1. Ir2 Nb3 Ti3 (Pmm2, No. 25): DFT-PBEsol density of states within about 0.2 eV of the Fermi level 0.844 states/eV per atom, shear modulus (Hill average) 83.35 GPa, Young's modulus (Hill average) 221.2 GPa, Poisson's ratio (Hill average) 0.327, longitudinal speed of sound in a polycrystal 5.552 km/s, transverse speed of sound in a polycrystal 2.817 km/s